Simulation summary

r2SCAN meta-GGA predicts that Ru₄SnY₅ (P4/mmm, tetragonal) has a R(450 nm) of 42 %, a R(550 nm) of 45 %, a R(633 nm) of 53 % and a R(650 nm) of 54 %.

r2SCAN meta-GGA gives LaSc₄Zn₅ (P4/mmm, tetragonal) a R(450 nm) of 53 %, a R(550 nm) of 52 %, a R(633 nm) of 51 % and a R(650 nm) of 52 %.

r2SCAN meta-GGA predicts that AlFe₂Zr (Fm3̄m, cubic) has a R(450 nm) of 50 %, a R(550 nm) of 42 %, a R(633 nm) of 51 % and a R(650 nm) of 51 %.

r2SCAN meta-GGA predicts that Cu₃Ge₄InSr₂ (P4̄m2, tetragonal) has a R(450 nm) of 47 %, a R(550 nm) of 44 %, a R(633 nm) of 45 % and a R(650 nm) of 46 %.

r2SCAN+rVV10 predicts that Dy₆FeTe₂ (P6̄2m, hexagonal) has a R(450 nm) of 39 %, a R(550 nm) of 50 %, a R(633 nm) of 46 % and a R(650 nm) of 47 %.

r2SCAN+rVV10 predicts that PdPt₃Te₈ (C2/m, monoclinic) has a R(450 nm) of 66 %, a R(550 nm) of 68 %, a R(633 nm) of 66 % and a R(650 nm) of 65 %.

r2SCAN meta-GGA gives Co₄Ga₃Nb (R3̄m, rhombohedral) a R(450 nm) of 55 %, a R(550 nm) of 49 %, a R(633 nm) of 52 % and a R(650 nm) of 52 %.

r2SCAN meta-GGA gives UPd2Ge2 (I4/mmm) a R(450 nm) of 44 %, a R(550 nm) of 47 %, a R(633 nm) of 48 % and a R(650 nm) of 49 %.

r2SCAN meta-GGA predicts that Y3PtAl3Ge2 (P-62m) has a R(450 nm) of 52 %, a R(550 nm) of 50 %, a R(633 nm) of 51 % and a R(650 nm) of 51 %.

r2SCAN meta-GGA gives Mn₆PtRh (P4/mmm, tetragonal) a R(450 nm) of 55 %, a R(550 nm) of 60 %, a R(633 nm) of 61 % and a R(650 nm) of 62 %.

r2SCAN meta-GGA gives C49 Ge₂Ti a R(450 nm) of 55 %, a R(550 nm) of 53 %, a R(633 nm) of 55 % and a R(650 nm) of 55 %.

r2SCAN meta-GGA predicts that Y4Rh2Zn (P4/mmm) has a R(450 nm) of 40 %, a R(550 nm) of 40 %, a R(633 nm) of 55 % and a R(650 nm) of 57 %.

r2SCAN meta-GGA predicts that Sc3MgPt2 (P4/mmm) has a R(450 nm) of 37 %, a R(550 nm) of 50 %, a R(633 nm) of 55 % and a R(650 nm) of 56 %.

r2SCAN+U gives CaNiO₃ (R3̄c, rhombohedral) a R(450 nm) of 42 %, a R(550 nm) of 36 %, a R(633 nm) of 35 % and a R(650 nm) of 36 %.

r2SCAN meta-GGA gives B₁₂SrY (P4/mmm, tetragonal) a R(450 nm) of 28 %, a R(550 nm) of 20 %, a R(633 nm) of 13 % and a R(650 nm) of 12 %.

r2SCAN meta-GGA gives SrRuGa2 (R-3m) a R(450 nm) of 55 %, a R(550 nm) of 61 %, a R(633 nm) of 63 % and a R(650 nm) of 63 %.